Crystal; Symmetry; Case; Theory; Remark; Result
OH-terminated amorphous SiO₂ (4.1 OH nm⁻²); -; "tricarbonyl(cycloheptatriene)molybdenum adsorbed on a full inhibitor layer of (dimethylamino)trimethylsilane (bound by SiMe3(NMe2) + H* → SiC3H9* + C2H7N; 2.8 per nm²), less one molecule per cell,, slab cell with a surface area of 1.45 nm²"; optB88-vdW//r²SCAN+rVV10; "not checked against measurements; one patch of a glass that a learned potential made; the slab has a lower form"; adsorption energy for molecular (undissociated) adsorption, negative if favourable -1.00 eV
a free-standing (011) film of 8 cation layers cut from monoclinic (P21/c) ZrO2; -; with 1 × (O added as a peroxide) on each face per 38 Å² cell; r²SCAN+rVV10; not checked against measurements; "cation interlayer distance d_1,2, counted from the surface and averaged over the two sides of the slab 1.403 Å; cation interlayer distance d_2,3, counted from the surface and averaged over the two sides of the slab 2.190 Å; cation interlayer distance d_3,4, counted from the surface and averaged over the two sides of the slab 1.544 Å; cation interlayer distance d_4,5, counted from the surface and averaged over the two sides of the slab 2.151 Å"
noncentrosymmetric orthorhombic Pca2₁ polymorph of HfO₂; -; film orientation (101), -2% biaxial strain, lowest unconstrained path located for switching 32 formula units; GGA-PBEsol; "not checked against measurements; the saddle is unconfirmed; its saddle is one of uniform reversal"; polarization reversal barrier 42.2 meV per formula unit
amorphous In-Ga oxide (In:Ga = 1:2); -; "O atom (neighbours Ga at 1.87 Å (which has 5 O), Ga at 1.95 Å (5 O), In at 2.11 Å (3 O); 3.83 Å from the defect) at an O vacancy holding one H (charge 0; as H on metal; the missing O was bonded to 1 In and 3 Ga; nearest metals Ga at 2.1 Å, In at 2.1 Å, Ga at 2.3 Å, Ga at 2.4 Å and Ga at 3.3 Å)"; HSE06 on r²SCAN geometries; "not checked against measurements; a learned potential made the glass; this form is never the stable one in HSE06"; "isotropic hyperfine interaction constant of the ¹⁷O nucleus -41.6 MHz; ¹⁷O hyperfine tensor eigenvalue closest to zero -31.1 MHz; principal ¹⁷O HFCC (middle in magnitude) -31.4 MHz; largest-magnitude principal value of the ¹⁷O hyperfine tensor -62.3 MHz"
amorphous oxide with a metal composition of In:Ga:Zn = 1:3:6; -; "In atom (bonded to 4 O; to 5 O without the defect; 2.82 Å from the defect) at an O vacancy (charge 0; the missing O was bonded to 1 In, 1 Ga and 2 Zn; nearest metals Ga at 1.7 Å, Zn at 1.7 Å, Zn at 1.9 Å, In at 2.8 Å and Ga at 3.5 Å)"; LAK on r²SCAN geometries; "such values missed their lab check, which had only other elements; a learned potential made the glass"; ¹¹⁵In quadrupolar coupling constant C_Q 284 MHz
non-crystalline InGaZnO₄ formed by cooling at 3 kelvin per picosecond; -; "H atom (neighbours In at 1.73 Å (which has 4 O); nearest O at 2.50 and 2.82 Å) at an O vacancy holding two H (charge 0; as two H on metals; the missing O was bonded to 1 In, 1 Ga and 1 Zn; nearest metals Zn at 2.1 Å, In at 2.1 Å, Zn at 2.7 Å, Ga at 3.0 Å and Ga at 3.1 Å)"; r²SCAN; "such values missed their lab check, which had only other elements; a learned potential made the glass"; "²H quadrupole coupling constant C_Q 0.059 MHz; η (EFG) 0.02"
adsorbate-free Ir(111); -; "C atom (bonded to O and 2 C, and to Ir of the surface; C-O 1.41 Å, C-C 1.44 to 1.50 Å, C-surface Ir 2.17 Å) of intact adsorbed acetylacetone (enol), coverage = 0.98/nm2"; r²SCAN ΔSCF on r²SCAN+rVV10 geometries; not checked against measurements; "core-level C 1s binding-energy shift (relative to C bonded to O and 2 C in gaseous Hacac, 1.31, 1.38 and 1.49 Å from its heavy neighbours, after adding the adsorbate-free surface's work function) -1.53 eV; initial-state part of the C 1s shift (relative to C bonded to O and 2 C in gaseous Hacac, 1.31, 1.38 and 1.49 Å from its heavy neighbours, after adding the adsorbate-free surface's work function) 1.48 eV; final-state (screening) part of the C 1s shift (relative to C bonded to O and 2 C in gaseous Hacac, 1.31, 1.38 and 1.49 Å from its heavy neighbours, after adding the adsorbate-free surface's work function) -3.01 eV"
NH₂ adlayer on the Si-terminated C49-TiSi₂(021) surface (a < c < b); -; lateral cell area: 1.36 nm²; r²SCAN+rVV10//rev-vdW-DF2; not checked against measurements; "average formation energy per adsorbate with respect to NH₃ and H₂ gases, 0.7 adsorbates/nm² -1.52 eV; average formation energy per adsorbate with respect to NH₃ and H₂ gases, 3.7 adsorbates/nm² -1.13 eV; average formation energy per adsorbate with respect to NH₃ and H₂ gases, 5.2 adsorbates/nm² -0.95 eV; average formation energy per adsorbate with respect to NH₃ and H₂ gases, 7.4 adsorbates/nm² -0.79 eV"
Si(100)-(2×1):H (one H on each dimer atom) with 0.8 H per nm² replaced by F; -; reaction H(surface) + HF(g) → F(surface) + H2(g), A = 1.18 nm² per surface cell; RPBE//r²SCAN+rVV10; r2SCAN+rVV10 missed its lab check on metals; ΔE_r averaged over coverage from 0 to this value -0.85 eV
clean copper (111) surface; -; aniline adsorbed, slab cell with a surface area of 0.88 nm²; transition-state theory on optB88-vdW//r²SCAN+rVV10; not checked against measurements; "Arrhenius E_a for molecular desorption at 250 °C 0.86 eV; lg(k_des/s⁻¹), molecular desorption, T = 150 °C 6.9; lg(k_des/s⁻¹), molecular desorption, T = 250 °C 8.9; lg(k_des/s⁻¹), molecular desorption, T = 350 °C 10.2; lg(k_des/s⁻¹), molecular desorption, T = 450 °C 11.1"
zincblende InP; F-43m, no. 216; Ga replacing P, net magnetization 0 μB (q = +4), 1 μB (q = +3), metastable geometry for q = +3; HISS; "it has rearranged away from the named sites; one charge is never the lowest (negative U); other motions may carry the capture; such barriers missed their lab check, and real ones can be far lower"; electron capture barrier from Marcus theory (initial charge state +4) 0.64 eV
amorphous oxide with a metal composition of In:Ga:Zn = 1:2:1; -; "10 O atoms (those within 4 Å of the defect) at an O vacancy holding one H (charge +1; as H on metal; the missing O was bonded to 3 Ga; nearest metals Ga at 1.7 Å, Ga at 2.7 Å, Zn at 3.2 Å, Ga at 3.3 Å and Zn at 3.5 Å)"; r²SCAN; "not checked against measurements; a learned potential made the glass; without the cell's charged background, about 0.2 eV higher per unit of positive charge"; average initial-state O 1s BE shift vs. the same atoms in the defect-free cell 0.02 eV